C diffusion along the Cu(111)/Ta-terminated WC-type TaN(0001) coincidence interface, near-coincidence 4:3 cell, rotated through 30°, TaN layer under -0.6% and -0.6% in-plane strain; GGA-PBEsol (remark: the same calculation in r2SCAN missed its lab check; an idealized interface; some host atoms leave their sites in the lowest form); Em(C_i) along [-101]: 0.39 eV; Em(C_i) along [1-21]: 0.39 eV
rhodium silicide (Pnma, no. 62), cadmium substitutional on rhodium (Cd_{Rh}), chemical potentials bounded by the elemental phases or spontaneous vacancy formation, competing compounds not considered; PBEsol on r²SCAN geometries (remark: not checked against measurements); heat of solution of bulk cadmium at the Rh-rich limit: 2.84 eV; heat of solution of bulk cadmium at the Si-rich limit: 1.07 eV
a shorted capacitor of polar (Pca21) Hf0.5Zr0.5O2 (001) between O-ended IrO2(100) electrodes, 8 cation planes thick, ordered alloy, rutile IrO2 strained to fit the film, abrupt single-domain model, polarization counted from cubic fluorite, with 1 O added for each outermost cation at its top interface, polarized away from the top interface; r²SCAN+rVV10 (remark: not checked against measurements; the film became distorted at an interface); out-of-plane polarization ratio P_mid-film/P_bulk: 54 %
amorphous indium-zinc oxide (2:1 In:Zn), O atom (bonded to 3 In and 1 Zn; 3.53 Å from the defect) at interstitial H (charge -1; as a hydroxyl; nearest metals Zn at 2.3 Å, Zn at 2.4 Å, Zn at 2.7 Å, In at 2.7 Å and In at 3.0 Å); r²SCAN (remark: such values missed their lab check; a learned potential made the glass; it may ionize in a larger cell; metals trap two of the electrons, and in HSE06 such forms are almost never as stable as charge +1); ¹⁷O quadrupolar coupling constant C_Q: 2.89 MHz; asymmetry ηQ of the quadrupole coupling tensor: 0.73
ceria (cerium dioxide), Au atom occupying a Ce lattice site; HSE (remark: a lower state may be missing; a further charge may be stable); lowest charge state that is stable: -3 e
monoclinic HfO2 (P21/c), Sc on Hf's site next to Y on Hf's site, charge -1, spin 1/2, about C1 symmetry, nucleus: Hf with 7 O at 2.02 to 2.21 Å, 2.17 Å from the atom with the most spin; PBEsol on HSE06 geometries (remark: this charge is never the stable one; the isotropic part lacks core polarization); ¹⁷⁷Hf Fermi contact hyperfine interaction: -13.2 MHz; axial part (A∥ − A_iso)/2 of the ¹⁷⁷Hf hyperfine tensor: -0.34 MHz
A-type lanthanum oxide, nitrogen-vacancy pair (N_{O}–V_{O}), charge 0, spin 1/2, on the O site with 6 La at a mean 2.73 Å and the O site with 4 La at a mean 2.39 Å, about Cs symmetry, nucleus: La with 6 O at 2.30 to 2.73 Å, with the most spin; HSE; Voronoi atomic spin population ρ: 0.133 electrons; local s-channel spin population (PAW-sphere projection): 0.003 electrons; p-orbital spin population in the atom's PAW sphere: 0.010 electrons; d-projected spin magnetization within the atom's PAW sphere: 0.016 electrons; atomic f spin population ρf (PAW sphere): 0.005 electrons
near-interface indium vacancy at the Al2O3/In0.5Ga0.5As(001) interface with cation termination, 9.3 Å into the In0.5Ga0.5As from interface 2, the lower cation-terminated (001) face of In0.5Ga0.5As against Al2O3, at a site bonded to 4 As; HISS (remark: one site in one model; one charge is only metastable; the defect moves or rebonds away from this site; not converged with the cell's size; the same calculation in HSE06 missed its lab check); energy of the +1/0 transition level relative to the valence-band edge of In0.5Ga0.5As: 0.93 eV
amorphous In-Ga-Zn oxide (In:Ga:Zn = 1:3:6), O atom (bonded to 2 Ga and 1 Zn; 2.64 Å from the defect) at an O vacancy holding one H (charge -1; as H on metal; the missing O was bonded to 1 Ga and 3 Zn; nearest metals Zn at 1.7 Å, Ga at 1.8 Å, Zn at 2.1 Å, Zn at 2.1 Å and Ga at 3.4 Å); r²SCAN (remark: not checked against measurements; a learned potential made the glass; it may ionize in a larger cell; metals trap two of the electrons, and in HSE06 such forms are almost never as stable as charge +1; without the cell's charged background, about 0.2 eV higher per unit of positive charge; with the core hole its sign may differ); initial-state O 1s core-level shift (CLS) from the mean O binding energy in the defect-free film: -0.12 eV; initial-state O 1s core-level binding energy shift relative to the same atom in the defect-free structure: -0.12 eV
zinc blende GaN co-doped with 12.5% Zn and 12.5% Ge on the cation sites, zero external stress, random alloy modelled by one Ga36Zn6Ge6N48 SQS; LDA (remark: not checked against measurements); relative energy (wurtzite phase = 0): -23.2 meV per formula unit
bare Cu(100), ordered monolayer of the phosphonic acid C11H23O3P (R-PO(OH)2 → RPO3H* + ½ H2, R = undec-10-enyl), 5.26 molecules per nm², 2 per cell; optB88-vdW on rev-vdW-DF2 geometries (remark: this kind of calculation missed its lab check; such changes were mostly too negative; noisy by about 0.05 eV; a proton has passed between the heads, so the equation gives their average form); change in work function after coating (Δφ): -0.51 eV
hydroxylated wurtzite ZnO(0001), with 5.6 bridging OH per nm², surface O atom (bonded to H and 2 Zn; accepting an H bond from O; 0.1 Å above the adsorbate-free surface's top heavy atom) beside reacted iPrOH (split into C3H7O (on Zn) and H (on O)), coverage 0.92 per nm²; r²SCAN+rVV10 (remark: the slab has an unscreened polarization field; other products may be lower); O–H bond length: 0.96 Å; minimum O–Zn bond length: 2.07 Å; longest O-Zn bond distance: 2.11 Å; H-to-acceptor distance in the hydrogen bond received from oxygen: 1.76 Å